Formula & Symmetry & Method & Remark & Electron effective mass [m_e] \\
\hline
Be₂Li₃NaS₄ & Cm & DFT-PBEsol & doubtful & 0.79 \\
Zn₃Cd₂S₄Se & I4̄m2 & r2SCAN+D4 & - & 0.17 \\
PbHg2MgTe2S2 & C2 & DFT-PBEsol & - & 0.29 \\
NbCaNO₂ & P4mm & DFT (LDA) & doubtful & 0.62 \\
Bi₂MgSrCs₂ & P4̄m2 & DFT-PBEsol & - & 0.11 \\
InSnRbCl₆ & P312 & hybrid DFT (HSE06) & - & 1.07 \\
MgZnPt2O6 & R3 & DFT-PBEsol & - & 1.50 \\
SnGa₂MgO₆ & R3 & DFT-PBEsol & - & 0.24 \\
SnCdCu₂SeS₃ & Cm & r2SCAN+D3(BJ)+SOC & doubtful: the gap is so narrow that the bands may be inverted & 0.07 \\
Li₂NaRbTe₂ & P4mm & DFT-PBEsol & - & 0.24 \\
Be₄Ra₂AsP₃ & Amm2 & DFT (r2SCAN) & - & 0.48 \\
Al₄Ga₂P₃As₃ & P3m1 & mBEEF & - & 0.32 \\
ordered Si₀.₅Ge₁.₅C₃ & Cm & GFN1-xTB (tight binding) & - & 0.38 \\
Ga₃Tl₂P₃S₃ & Pm & r2SCAN+SOC & - & 0.14 \\
InSc₆N₇ & R3̄ & DFT (r2SCAN) & - & 0.39 \\
ordered In₀.₈Al₀.₂As & I4̄ & DFT (r2SCAN) & - & 0.04 \\